{"compound": "single Co adatom on W-substituted Cu(100) (W in 1/4 of the top layer)", "method": "r²SCAN+rVV10", "remark": "not checked against measurements; the adatom is metastable, as it's lower once it enters or rearranges the surface; the adatom is partly embedded, or the surface buckles under it; the added element's arrangement is assumed", "lowest hopping diffusion barrier [eV]": 0.525, "adatom–surface atom exchange barrier, Eex [eV]": 0.710}